DFT results

Formula, Space group, Method, Result
SrIrPt, Imma, r2SCAN meta-GGA, volume per atom 19.4 Å³ per atom
CaMn2P2, No. 139, r²SCAN shifted to the HSE06 gap, calculated absorption onset relative to the band gap 0.46 eV; direct absorption onset at α = 10 μm⁻¹ 1.36 eV; coefficient of direct absorption for 589 nm light 24 per μm; ideal PCE at 0.5 μm absorber thickness (direct transitions only) 17.0 %